compound, case, method, remark, reaction threshold energy from thermochemistry at 0 K [eV]
gas-phase ion-pair formation e⁻ + AlMe3(PMe3) → AlMe3⁻ + PMe3⁺ + e⁻, -, PBE0-D3(BJ)//ωB97X-D3(BJ), not checked against measurements, 8.58
gas-phase DI channel e⁻ + AsO2Br → 2e⁻ + AsO2⁺ + Br, -, ωB97M-V//ωB97X-D3(BJ), not checked against measurements, 12.46
gas-phase dissociative attachment (e + TiCl(OH)3 → OH⁻ + TiCl(OH)2), -, B2GP-PLYP-D3(BJ)//ωB97X-D3(BJ), not checked against measurements, 2.75
formation of the CoF(OH)⁺/F⁻ ion pair in electron collisions with free CoF2(OH) molecules, -, CCSD(T)//ωB97X-D3(BJ), not checked against measurements, 10.04
SnH2⁻ formation from gaseous SnH2(PH3) by electron-induced dipolar dissociation with loss of PH3⁺, -, ωB97M-V//ωB97X-D3(BJ), not checked against measurements, 9.27
H⁻ production by DEA to gas-phase (CF3)2CHOH with (CF3)2COH as the neutral fragment, parent molecule: hexafluoroisopropanol, ωB97M-V//ωB97X-D3(BJ), not checked against measurements, 3.28
gas-phase dissociative ionization e⁻ + 4-ClC6H4NH2 → C6H4Cl (SMILES Clc1cc[c]cc1) + NH2⁺ + 2 e⁻, parent molecule: 4-chloroaniline, r²SCAN-D4//ωB97X-D3(BJ), -, 15.28
gas-phase ion-pair formation e⁻ + Si(NMe2)(OMe)3 → Si(OMe)3⁺ + NMe2⁻ + e⁻, -, ωB97M-V//ωB97X-D3(BJ), not checked against measurements, 9.94
gas-phase DI channel e⁻ + CrO2Cl2 → 2e⁻ + CrO2Cl⁺ + Cl, -, r²SCAN-D4//ωB97X-D3(BJ), not checked against measurements, 13.75
gas-phase DI channel e⁻ + RhS2 → 2e⁻ + RhS⁺ + S, -, PBE0-D3(BJ)//ωB97X-D3(BJ), "not checked against measurements; a ground state's spin is unsure; a species has a lower, rearranged form", 11.47
F⁻ production by DEA to gas-phase PtF3 with PtF2 as the neutral fragment, -, CCSD(T)//ωB97X-D3(BJ), not checked against measurements, -1.17
gas-phase dissociative ionization e⁻ + MoCl3(NMe2) → MoCl3 + NMe2⁺ + 2 e⁻, -, B2GP-PLYP-D3(BJ)//ωB97X-D3(BJ), "not checked against measurements; a ground state's spin is unsure; the ion is taken intact, though it has a lower isomer", 11.89